Simulation summary

BaSn3Te4 (space group Pm-3m) was studied in PBEsol, where its E<sub>f</sub> equals -0.58 eV/atom.